At the HSE06 level, Ti$_3$Pt$_2$PdZn$_2$Al [Amm2] shows a calculated band gap of 0.00 eV.

At the HSE06 level, Na$_2$PtSe$_2$ [Cmc2$_1$] shows a calculated band gap of 1.84 eV.

According to HSE06, AlVO$_3$ [C2/m] has a calculated band gap of 2.35 eV.

At the HSE06 level, a (110)-oriented surface of Ba$_2$CdAsBi [Cmc2$_1$] (4.6 Å thick layer) shows a calculated band gap of 1.20 eV.

At the HSE06 level, a (010) surface slab of Hf$_2$S$_3$ (approximately 11 Å thick, with Se on the outermost S sites) shows a calculated band gap of 0.00 eV.

According to HSE06, a (100)-oriented surface of Hf$_2$RuGe$_2$ [P4/mbm] (6.4 Å thick layer) has a calculated band gap of 0.00 eV.

According to vdW-DF2, MgTbNi [Cmcm] has a calculated band gap of 0.00 eV.

According to HSE06, Cu$_2$SiTe$_3$ [Cc] has a calculated band gap of 1.03 eV.

At the HSE06 level, a (110)-oriented surface of Ti$_2$Pd$_3$ [Cmcm] (17.8 Å thick layer) shows a calculated band gap of 0.00 eV.

At the HSE12 level, a sheet of Ge8SeS3Te4 shows a calculated band gap of 1.11 eV.

According to r²SCAN, a (10-10)-oriented surface of Sc$_2$ZrN$_3$ [P-3m1] (8.3 Å thick layer) has a calculated band gap of 0.00 eV.

At the mBEEF level, a (11-20)-oriented surface of CdAlSbSe [R3m] (10.8 Å thick layer) shows a calculated band gap of 1.66 eV.

According to HSEsol, the (010) surface of ScBiSe3 [P21/m] (3.9 Å film) has a calculated band gap of 2.50 eV.

At the BLYP level, the (001) surface of CuIrS2 [C2/m] (12.2 Å film) shows a calculated band gap of 0.32 eV.

At the HSE06 level, InGaO$_2$ [R-3m] shows a calculated band gap of 0.00 eV.

At the HSE06 level, the (10-10) surface of Pt2PdSn6 [P-3m1] (11.8 Å film) shows a calculated band gap of 0.00 eV.

According to r2SCAN+SOC, SrLaSi$_4$ [I-4m2] has a calculated band gap of 0.00 eV.

According to HSE06, a (101)-oriented surface of TiNb$_2$Mo$_3$ [P4/mmm] (12.0 Å thick layer) has a calculated band gap of 0.00 eV.

According to HSE06, Ba4TeI4 [C2/m] has a calculated band gap of 0.00 eV.

According to r²SCAN, the (100) surface of MnCo [Pmma] (5.8 Å film) has a calculated band gap of 0.00 eV.

According to r²SCAN, a (010)-oriented surface of HfTi$_7$N$_4$ [Imm2] (10.4 Å thick layer) has a calculated band gap of 0.00 eV.

At the LDA level, Y$_3$Sc$_3$AsS$_5$ [Cm] shows a calculated band gap of 0.00 eV.

According to ωB97X, Cu$_3$AgCd$_2$Ge$_2$Te$_8$ [C2] has a calculated band gap of 4.56 eV.

According to rVV10, NbSn$_2$Se$_2$S$_4$ [C2/m] has a calculated band gap of 0.00 eV.